{"compound": "Bi3SbTe6", "space_group": "R3m", "method": "HSE06", "calculated least direct gap [eV]": 1.02, "calculated band gap with spin-orbit coupling [eV]": 0.10, "density [g/cm³]": 7.03, "energy above competing phases [meV/atom]": 2}
{"compound": "GdMgGaO4", "space_group": "Pnma", "method": "HSE06", "calculated least direct gap [eV]": 5.33, "calculated band gap with spin-orbit coupling [eV]": 5.32}